First-principles data

Q: What does r²SCAN give for an isolated sheet of Pb8 S4 Se1 Te3?
A: The E_mix (reference: Pb2SSe and Pb2STe sheets of the same type) is 0.969 meV per atom.